Calculated properties

Q: What does AM05 give for AgGa2S3Br (Cm, No. 8) (remark: doubtful)?
A: The direction-averaged hole mass m_h (harmonic mean) is 1.156 m_e.

Task: estimate the HSE result for CsTbS2 (R-3m, No. 166).
Answer: direction-averaged hole mass m_h (harmonic mean) 0.522 m_e and largest local magnetic moment (spin contribution) 5.899 μ_B

Q: What does r²SCAN give for LiCuAl2Se2S2 (P-4) (2 + 2 superlattice) (remark: doubtful)?
A: The direction-averaged hole mass m_h (harmonic mean) is 1.381 m_e.

Task: estimate the GGA-PBEsol result for ScAgCdP2 (P3m1, No. 156) (remark: doubtful: the gap is so narrow that the bands may be inverted).
Answer: direction-averaged hole mass m_h (harmonic mean) 0.150 m_e

Task: estimate the PBEsol+D3 result for Rb2CuAuC4 (P4/mmm, No. 123) (1 + 1 superlattice).
Answer: direction-averaged hole mass m_h (harmonic mean) 0.814 m_e

Task: estimate the GGA-PBEsol result for CaLaCuSe3 (P21/m, No. 11) (remark: doubtful).
Answer: direction-averaged hole mass m_h (harmonic mean) 0.939 m_e

Q: What does GGA-PBEsol give for Ba2HFI2 (P21/m, No. 11) (2 + 2 superlattice)?
A: The direction-averaged hole mass m_h (harmonic mean) is 1.257 m_e.

Q: What does r²SCAN give for La2C2N4BrCl (P-1, No. 2) (2 + 2 superlattice) (remark: doubtful)?
A: The direction-averaged hole mass m_h (harmonic mean) is 5.450 m_e.

Q: What does r²SCAN give for Cs2BiSbS4 (R3m, No. 160) (1 + 1 superlattice)?
A: The direction-averaged hole mass m_h (harmonic mean) is 1.923 m_e.

Task: estimate the AK13 result for ordered Al0.5Ga0.5N (P3m1, No. 156) (1 + 1 superlattice).
Answer: direction-averaged hole mass m_h (harmonic mean) 0.771 m_e

Task: estimate the r²SCAN result for InS (indium monosulfide) (Pnnm, No. 58).
Answer: direction-averaged hole mass m_h (harmonic mean) 0.558 m_e and median ħω of optical transitions 4.628 eV

Q: What does BLYP give for ordered Mg0.5Cd0.5Se (I-42d, No. 122)?
A: The direction-averaged hole mass m_h (harmonic mean) is 0.375 m_e.

Task: estimate the r2SCAN-L result for WZ gallium arsenide.
Answer: direction-averaged hole mass m_h (harmonic mean) 0.125 m_e
In experiments on GaAs (phase not stated), the hole mass is 0.082 m_e (4 K).

Q: What does GGA-PBEsol give for ordered In0.5Ga0.5P (Cmmm, No. 65) (3 + 3 superlattice)?
A: The direction-averaged hole mass m_h (harmonic mean) is 0.231 m_e.

Q: What does r²SCAN give for Y2SeSF2 (P2/c, No. 13) (2 + 2 superlattice)?
A: The direction-averaged hole mass m_h (harmonic mean) is 1.046 m_e.

Task: estimate the DFT-LDA result for Ca2Sn4Se3S3 (P2/c, No. 13) (2 + 2 superlattice) (remark: doubtful: the gap is so narrow that the bands may be inverted).
Answer: direction-averaged hole mass m_h (harmonic mean) 0.132 m_e